First-principles data

We ran hybrid DFT (HSE06) on tetragonal ScIn5N6 (scandium indium nitride) (P-4m2) and found that its calculated energy band gap is 1.0 eV.